Relaxed structures from a DFT study of the reaction AsH3(g) + Cl* → AsH2* + HCl(g) (exchange with a surface group; the molecule's H atom bonds to the surface group's Cl atom, and the rest of the molecule stays on the surface) at a surface Ga atom on otherwise clean GaAs(111)A-2×2

They can include metastable forms and reference structures, such as a clean host or a free molecule. Learned potentials proposed many of the starting structures, and made any amorphous part.

A slab (As49ClGa45H13), relaxed in r2SCAN+rVV10 with the first 33 atoms held:
108
Lattice="13.834 0 0 6.917 11.9806 0 0 0 30" pbc="T T F"
H 6.917 0 6
H 3.458 1.997 6
H 10.375 1.997 6
H 13.834 3.994 6
H 3.459 5.99 6
H 10.376 5.99 6
H 6.917 7.987 6
H 10.376 9.984 6
H 17.293 9.984 6
As 0 0 7.53
As 6.917 0 7.53
As 3.458 1.997 7.53
As 10.375 1.997 7.53
As 6.917 3.994 7.53
As 13.834 3.994 7.53
As 3.459 5.99 7.53
As 10.376 5.99 7.53
As 6.917 7.987 7.53
As 13.834 7.987 7.53
As 10.376 9.984 7.53
As 17.293 9.984 7.53
Ga 2.306 0 8.345
Ga 9.223 0 8.345
Ga 5.764 1.997 8.345
Ga 12.681 1.997 8.345
Ga 2.306 3.994 8.345
Ga 9.223 3.994 8.345
Ga 5.764 5.99 8.345
Ga 12.681 5.99 8.345
Ga 9.223 7.987 8.345
Ga 16.14 7.987 8.345
Ga 5.764 9.984 8.345
Ga 12.681 9.984 8.345
As 9.221 0 10.768
As 5.729 1.953 10.793
As 12.655 2.044 10.793
As 2.305 3.995 10.769
As 9.278 3.996 10.794
As 5.734 6.036 10.793
As 12.657 5.951 10.791
As 9.224 7.985 10.768
As 16.193 7.988 10.797
As 5.741 9.931 10.793
As 12.654 10.032 10.794
As 9.277 11.978 10.794
Ga 1.145 1.978 11.559
Ga 8.052 2.016 11.553
Ga 4.629 3.996 11.575
Ga 8.055 5.973 11.565
Ga 14.977 6.008 11.57
Ga 11.549 7.991 11.572
Ga 8.064 9.997 11.566
Ga 14.975 9.967 11.568
Ga 18.468 11.974 11.551
Ga 4.612 -0.001 11.723
Ga 11.535 4.001 11.712
Ga 4.611 7.984 11.722
As 1.165 2.013 14.012
As 8.049 1.986 14.006
As 4.607 3.996 14.031
As 8.083 6.002 14.012
As 14.991 5.978 14.026
As 11.506 7.969 14.02
As 8.081 9.963 14.023
As 14.984 9.99 14.024
As 18.438 11.963 14.005
As 11.538 4.01 14.126
As 4.611 7.981 14.142
As 11.524 11.977 14.142
Ga 0.011 0.001 14.783
Ga 10.358 1.983 14.785
Ga 6.931 4.009 14.827
Ga 13.819 7.979 14.815
Ga 3.45 2.019 14.923
Ga 13.86 3.989 14.928
Ga 17.276 5.967 14.935
Ga 6.943 7.976 14.926
Ga 10.373 9.95 14.928
Ga 17.274 9.996 14.912
Ga 13.852 11.977 14.927
Ga 10.354 5.995 14.954
As 10.416 2.154 17.242
As 6.885 4.007 17.308
As 13.824 7.994 17.31
As 6.955 11.924 17.296
Ga 2.53 0.007 17.441
As 7.191 0.034 17.415
As 3.294 2.27 17.412
As 14.182 4.045 17.391
As 17.139 5.773 17.427
As 10.226 6.297 17.358
As 7.222 7.978 17.418
As 10.249 9.738 17.423
Ga 5.666 9.789 17.444
As 17.154 10.239 17.402
Ga 5.653 1.871 17.472
Ga 12.807 2.117 17.483
Ga 5.668 6.149 17.469
Ga 16.288 8.008 17.454
Ga 12.612 10.145 17.456
Ga 12.562 5.841 17.683
H 9.902 0.863 17.826
Ga 9.256 4.194 18.026
Cl 9.343 4.037 20.241
As 12.6 5.859 20.348
H 13.865 6.296 21.042
H 12.408 4.568 21.09
H 11.637 6.694 21.145

A slab (As49ClGa45H13), relaxed in r2SCAN+rVV10 with the first 33 atoms held:
108
Lattice="13.834 0 0 6.917 11.9806 0 0 0 30" pbc="T T F"
H 6.917 0 6
H 3.458 1.997 6
H 10.375 1.997 6
H 13.834 3.994 6
H 3.459 5.99 6
H 10.376 5.99 6
H 6.917 7.987 6
H 10.376 9.984 6
H 17.293 9.984 6
As 0 0 7.53
As 6.917 0 7.53
As 3.458 1.997 7.53
As 10.375 1.997 7.53
As 6.917 3.994 7.53
As 13.834 3.994 7.53
As 3.459 5.99 7.53
As 10.376 5.99 7.53
As 6.917 7.987 7.53
As 13.834 7.987 7.53
As 10.376 9.984 7.53
As 17.293 9.984 7.53
Ga 2.306 0 8.345
Ga 9.223 0 8.345
Ga 5.764 1.997 8.345
Ga 12.681 1.997 8.345
Ga 2.306 3.994 8.345
Ga 9.223 3.994 8.345
Ga 5.764 5.99 8.345
Ga 12.681 5.99 8.345
Ga 9.223 7.987 8.345
Ga 16.14 7.987 8.345
Ga 5.764 9.984 8.345
Ga 12.681 9.984 8.345
As 2.36 0.001 10.794
As 5.73 1.953 10.792
As 12.653 2.044 10.796
As 9.277 3.996 10.796
As 16.138 3.995 10.766
As 5.739 6.036 10.797
As 12.655 5.95 10.791
As 9.223 7.988 10.767
As 16.196 7.987 10.796
As 5.739 9.931 10.793
As 12.653 10.029 10.796
As 16.139 11.979 10.765
Ga 8.055 2.013 11.549
Ga 1.144 1.98 11.562
Ga 4.625 3.997 11.571
Ga 8.062 5.977 11.573
Ga 14.976 6.008 11.564
Ga 11.545 7.987 11.572
Ga 8.062 10.002 11.565
Ga 14.976 9.966 11.564
Ga 18.467 11.974 11.555
Ga 4.612 0 11.72
Ga 11.533 4.002 11.715
Ga 4.612 7.983 11.728
As 1.166 2.012 14.018
As 8.05 1.985 13.997
As 4.598 4 14.022
As 8.083 6.011 14.025
As 15.001 5.981 14.016
As 11.502 7.97 14.023
As 8.077 9.963 14.018
As 14.988 9.994 14.018
As 18.435 11.964 14.011
As 11.535 4.015 14.134
As 4.612 7.98 14.147
As 11.524 11.979 14.139
Ga 10.355 1.984 14.79
Ga 6.922 4.007 14.797
Ga 13.823 7.981 14.791
Ga 6.927 11.979 14.785
Ga 3.454 2.022 14.926
Ga 13.866 3.998 14.918
Ga 6.937 7.985 14.943
Ga 10.367 9.955 14.921
Ga 17.275 9.993 14.92
Ga 13.853 11.978 14.922
Ga 3.447 5.97 14.95
Ga 10.351 6.003 14.978
As 6.88 3.978 17.244
As 10.415 2.131 17.254
As 13.823 7.975 17.29
As 6.952 11.916 17.298
As 7.191 0.009 17.409
As 3.3 2.249 17.419
As 14.19 4.041 17.406
As 17.143 5.753 17.419
As 10.231 6.262 17.43
As 7.225 7.976 17.409
Ga 16.293 7.978 17.45
As 10.242 9.72 17.412
Ga 12.604 10.126 17.439
As 17.152 10.216 17.413
Ga 9.443 11.969 17.441
Ga 5.661 1.85 17.468
Ga 12.807 2.109 17.487
Ga 12.57 5.82 17.474
Ga 5.668 9.775 17.45
Ga 5.69 6.109 17.682
H 9.917 0.825 17.819
Ga 9.212 4.141 18.033
Cl 9.027 3.971 20.24
As 5.87 5.921 20.338
H 5.639 4.624 21.064
H 7.1 6.358 21.08
H 4.87 6.748 21.107

A slab (As49ClGa45H13), relaxed in r2SCAN+rVV10 with the first 33 atoms held:
108
Lattice="13.834 0 0 6.917 11.9806 0 0 0 30" pbc="T T F"
H 6.917 0 6
H 3.458 1.997 6
H 10.375 1.997 6
H 13.834 3.994 6
H 3.459 5.99 6
H 10.376 5.99 6
H 6.917 7.987 6
H 10.376 9.984 6
H 17.293 9.984 6
As 0 0 7.53
As 6.917 0 7.53
As 3.458 1.997 7.53
As 10.375 1.997 7.53
As 6.917 3.994 7.53
As 13.834 3.994 7.53
As 3.459 5.99 7.53
As 10.376 5.99 7.53
As 6.917 7.987 7.53
As 13.834 7.987 7.53
As 10.376 9.984 7.53
As 17.293 9.984 7.53
Ga 2.306 0 8.345
Ga 9.223 0 8.345
Ga 5.764 1.997 8.345
Ga 12.681 1.997 8.345
Ga 2.306 3.994 8.345
Ga 9.223 3.994 8.345
Ga 5.764 5.99 8.345
Ga 12.681 5.99 8.345
Ga 9.223 7.987 8.345
Ga 16.14 7.987 8.345
Ga 5.764 9.984 8.345
Ga 12.681 9.984 8.345
As 9.22 0 10.768
As 5.729 1.953 10.793
As 12.655 2.044 10.793
As 9.278 3.995 10.794
As 16.139 3.995 10.769
As 5.734 6.036 10.793
As 12.657 5.951 10.792
As 9.224 7.985 10.768
As 16.193 7.988 10.797
As 5.74 9.931 10.793
As 12.654 10.032 10.794
As 9.277 11.978 10.794
Ga 1.145 1.978 11.56
Ga 8.052 2.016 11.553
Ga 4.628 3.996 11.575
Ga 8.055 5.973 11.565
Ga 14.977 6.008 11.571
Ga 11.549 7.991 11.572
Ga 8.063 9.997 11.566
Ga 14.975 9.966 11.569
Ga 18.468 11.975 11.55
Ga 4.612 -0.001 11.722
Ga 11.535 4.001 11.712
Ga 4.611 7.984 11.722
As 1.164 2.013 14.012
As 8.049 1.986 14.006
As 4.607 3.995 14.031
As 8.083 6.001 14.012
As 14.991 5.978 14.026
As 11.506 7.969 14.02
As 8.081 9.963 14.023
As 14.984 9.989 14.025
As 18.438 11.963 14.005
As 11.538 4.01 14.126
As 4.612 7.981 14.142
As 11.524 11.977 14.141
Ga 0.01 0 14.783
Ga 10.358 1.983 14.784
Ga 6.931 4.009 14.826
Ga 13.819 7.979 14.816
Ga 3.449 2.019 14.923
Ga 13.86 3.989 14.93
Ga 17.276 5.967 14.934
Ga 6.943 7.976 14.926
Ga 10.373 9.95 14.927
Ga 17.274 9.996 14.912
Ga 13.852 11.977 14.927
Ga 10.353 5.995 14.954
As 10.415 2.152 17.24
As 6.884 4.007 17.306
As 13.824 7.994 17.311
As 6.954 11.925 17.295
Ga 2.528 0.008 17.441
As 7.191 0.034 17.415
As 3.293 2.27 17.411
As 14.18 4.045 17.393
As 17.139 5.772 17.427
As 10.224 6.295 17.36
As 7.222 7.978 17.418
As 10.249 9.739 17.422
Ga 5.667 9.789 17.444
As 17.155 10.239 17.402
Ga 5.652 1.871 17.471
Ga 12.806 2.117 17.484
Ga 5.667 6.149 17.468
Ga 16.289 8.008 17.455
Ga 12.612 10.145 17.456
Ga 12.561 5.841 17.685
H 9.903 0.86 17.825
Ga 9.254 4.191 18.026
Cl 9.341 4.027 20.241
As 12.56 5.889 20.352
H 12.419 4.602 21.113
H 13.771 6.416 21.082
H 11.52 6.677 21.097

A slab (As49Ga45H12), relaxed in r2SCAN+rVV10 with the first 33 atoms held:
106
Lattice="13.834 0 0 6.917 11.9806 0 0 0 30" pbc="T T F"
H 6.917 0 6
H 3.458 1.997 6
H 10.375 1.997 6
H 13.834 3.994 6
H 3.459 5.99 6
H 10.376 5.99 6
H 6.917 7.987 6
H 10.376 9.984 6
H 17.293 9.984 6
As 0 0 7.53
As 6.917 0 7.53
As 3.458 1.997 7.53
As 10.375 1.997 7.53
As 6.917 3.994 7.53
As 13.834 3.994 7.53
As 3.459 5.99 7.53
As 10.376 5.99 7.53
As 6.917 7.987 7.53
As 13.834 7.987 7.53
As 10.376 9.984 7.53
As 17.293 9.984 7.53
Ga 2.306 0 8.345
Ga 9.223 0 8.345
Ga 5.764 1.997 8.345
Ga 12.681 1.997 8.345
Ga 2.306 3.994 8.345
Ga 9.223 3.994 8.345
Ga 5.764 5.99 8.345
Ga 12.681 5.99 8.345
Ga 9.223 7.987 8.345
Ga 16.14 7.987 8.345
Ga 5.764 9.984 8.345
Ga 12.681 9.984 8.345
As 5.731 1.953 10.795
As 12.655 2.044 10.793
As 9.277 3.995 10.793
As 16.135 3.994 10.768
As 5.733 6.038 10.792
As 12.658 5.952 10.792
As 9.224 7.985 10.767
As 16.193 7.987 10.796
As 5.74 9.934 10.795
As 12.654 10.03 10.796
As 9.279 11.978 10.793
As 16.137 11.978 10.769
Ga 1.146 1.975 11.562
Ga 8.056 2.015 11.553
Ga 4.625 3.997 11.566
Ga 8.054 5.972 11.562
Ga 14.978 6.008 11.575
Ga 11.547 7.988 11.575
Ga 8.065 9.998 11.566
Ga 14.976 9.964 11.572
Ga 18.467 11.978 11.553
Ga 11.534 4.002 11.709
Ga 18.443 7.987 11.723
Ga 11.529 11.979 11.723
As 8.054 1.983 14.011
As 14.99 2.02 14.011
As 4.586 4 14.022
As 8.088 6.005 14.011
As 14.985 5.974 14.027
As 11.512 7.977 14.027
As 8.086 9.965 14.022
As 14.983 9.978 14.026
As 18.44 11.961 14.011
As 11.542 4.021 14.121
As 4.61 7.985 14.142
As 11.526 11.979 14.142
Ga 0.017 0.003 14.782
Ga 10.373 1.994 14.777
Ga 6.911 4.01 14.783
Ga 13.821 7.967 14.842
Ga 3.44 2.017 14.92
Ga 17.267 5.976 14.94
Ga 6.943 7.98 14.92
Ga 10.374 9.955 14.937
Ga 17.27 9.997 14.923
Ga 13.856 11.966 14.921
Ga 13.851 3.994 14.954
Ga 10.365 6.007 14.96
As 10.448 2.131 17.275
As 6.829 3.998 17.295
As 13.809 7.95 17.315
As 6.962 11.907 17.294
Ga 2.535 0.01 17.449
As 7.206 0.012 17.409
Ga 5.638 1.808 17.446
As 3.296 2.279 17.411
As 14.169 4.064 17.384
As 17.135 5.783 17.43
As 10.285 6.311 17.392
As 7.245 7.982 17.411
As 10.269 9.748 17.428
Ga 5.669 9.776 17.446
As 17.163 10.239 17.41
Ga 12.868 2.115 17.513
Ga 9.233 4.218 17.518
Ga 5.654 6.192 17.451
Ga 16.254 8.019 17.476
Ga 12.647 10.101 17.47
H 9.739 0.902 17.788
Ga 12.596 5.825 18.082
As 12.792 5.912 20.526
H 12.073 4.573 20.635
H 11.482 6.67 20.678
